## SiC (silicon carbide) (space group F-43m), Fe_i migration, 3C, neutral charge state, unpaired electrons: 2
r²SCAN results
E_m (3D): 2.86 eV